DFT results

trigonal Ti2SSe2Te in P3m1, trigonal by r2SCAN+rVV10 (remark: without LO-TO splitting) -> highest phonon wavenumber at q = 0 (without LO–TO splitting) 356 cm-1
Sc2GaAl in Fm-3m by GGA-PBEsol (remark: without LO-TO splitting) -> highest phonon wavenumber at q = 0 (without LO–TO splitting) 285 cm-1
orthorhombic CuIrHf in Cmcm, orthorhombic, -2.25% isotropic strain within the (010) plane by PET-MAD-S 1.6 (machine-learned potential) (remark: without LO-TO splitting) -> highest phonon wavenumber at q = 0 (without LO–TO splitting) 256 cm-1
monoclinic Ni4Ti2ZrHfGe4 in Pm, monoclinic, sheared by +2.25% between the [010] and [001] axes by GGA-PBEsol (remark: without LO-TO splitting) -> highest phonon wavenumber at q = 0 (without LO–TO splitting) 294 cm-1
tetragonal Ni2TaSi3 in P-4m2, tetragonal by SevenNet-l3i5 (machine-learned potential) (remark: without LO-TO splitting) -> highest phonon wavenumber at q = 0 (without LO–TO splitting) 403 cm-1
AlB5N6 in P3m1 by GGA-PBEsol (remark: without LO-TO splitting) -> highest phonon wavenumber at q = 0 (without LO–TO splitting) 1246 cm-1
L12 Co3Nb by GGA-PBEsol (remark: without LO-TO splitting) -> highest phonon wavenumber at q = 0 (without LO–TO splitting) 265 cm-1
cubic Ru3W in Pm-3m, cubic by GGA-PBEsol (remark: without LO-TO splitting) -> highest phonon wavenumber at q = 0 (without LO–TO splitting) 198 cm-1
Nb5Ni in P4/mmm by GGA-PBEsol (remark: without LO-TO splitting) -> highest phonon wavenumber at q = 0 (without LO–TO splitting) 231 cm-1
tetragonal MgGeN2 in I-42d, tetragonal by GGA-PBEsol (remark: without LO-TO splitting) -> highest phonon wavenumber at q = 0 (without LO–TO splitting) 737 cm-1
cubic ZnNi4Yb in F-43m, cubic by MACE-MPA-0 (machine-learned potential) (remark: without LO-TO splitting) -> highest phonon wavenumber at q = 0 (without LO–TO splitting) 306 cm-1
monoclinic Mn2V in C2/m, monoclinic by r²SCAN (remark: doubtful; without LO-TO splitting) -> highest phonon wavenumber at q = 0 (without LO–TO splitting) 293 cm-1
1T-HfSe2 in P-3m1, +1% uniaxial strain along [0001] by rev-vdW-DF2 (remark: without LO-TO splitting) -> highest phonon wavenumber at q = 0 (without LO–TO splitting) 215 cm-1
monoclinic CoZr2Si2 in C2/m, monoclinic, -3% uniaxial deformation along [100] by HSE (remark: without LO-TO splitting) -> highest phonon wavenumber at q = 0 (without LO–TO splitting) 427 cm-1
rhombohedral AlKSe2 in R-3m, rhombohedral by PET-OMat-S (machine-learned potential) (remark: without LO-TO splitting) -> highest phonon wavenumber at q = 0 (without LO–TO splitting) 349 cm-1
LaLuV2O8 in I-4m2, +1% biaxial strain in the (001) plane, other dimensions held by r²SCAN (remark: without LO-TO splitting) -> highest phonon wavenumber at q = 0 (without LO–TO splitting) 900 cm-1
B19 PdTi in Pmma, orthorhombic by BEEF-vdW (remark: without LO-TO splitting) -> highest phonon wavenumber at q = 0 (without LO–TO splitting) 231 cm-1
tetragonal KCl2 in I4/mmm, tetragonal, at the lattice parameters of RbCl2 by PBEsol+D3(BJ) (remark: without LO-TO splitting) -> highest phonon wavenumber at q = 0 (without LO–TO splitting) 367 cm-1
rhombohedral Al3In4As2Sb5 in R3m, rhombohedral by r²SCAN (remark: without LO-TO splitting) -> highest phonon wavenumber at q = 0 (without LO–TO splitting) 349 cm-1
NbCo2Zn in Fm-3m by PET-OMat-S (machine-learned potential) (remark: without LO-TO splitting) -> highest phonon wavenumber at q = 0 (without LO–TO splitting) 224 cm-1
monoclinic TaHfTiGe6 in P2, monoclinic, under 3 GPa by MACE-MPA-0 (machine-learned potential) (remark: without LO-TO splitting) -> highest phonon wavenumber at q = 0 (without LO–TO splitting) 288 cm-1
monoclinic CaSr2BaTe4 in P2/m, monoclinic, -0.5% isotropic strain within the (100) plane by r²SCAN (remark: without LO-TO splitting) -> highest phonon wavenumber at q = 0 (without LO–TO splitting) 167 cm-1
BaCa2MgO in P4/mmm, on the lattice of BaSr2MgO by LDA (remark: without LO-TO splitting) -> highest phonon wavenumber at q = 0 (without LO–TO splitting) 223 cm-1
rhombohedral Au2InSb in R-3m, rhombohedral, under uniaxial strain of +2.4% in the [1-100] direction, other dimensions fixed by r²SCAN (remark: without LO-TO splitting) -> highest phonon wavenumber at q = 0 (without LO–TO splitting) 112 cm-1